{"formula": "RuCp2 adsorbed on bare Rh(111)", "case": "coverage 1.01 per nm², intact", "xc": "vdW-DF2", "remark": "partly dissociated, with a bond stretched by over 18%; at best metastable, as a reacted form is lower in r2SCAN+rVV10", "shortest bond from adsorbate Ru to surface Rh [Å]": 2.53}